At the HSE06-D3(BJ)//r2SCAN+rVV10 with a ωB97M-V cluster correction level, the reaction SiH3(g) + H* → SiH4(g) (abstraction by a radical) at a surface Si atom at a step's edge on H-covered Si(001)-2×1 with unrebonded SB steps (4.73 nm² cell) (remark: r2SCAN+rVV10 missed its lab check on barriers; a barrierless path may exist; the surface has already gained unpaired spins) shows an activation energy from the adsorbed state of 0.22 eV and an overall barrier height, largest energy difference between any state and a later, higher one, counting desorption of 0.29 eV.